Computed values

1. ZnPbCl6 (R-3): DFT (PBE) bulk elastic modulus 20 GPa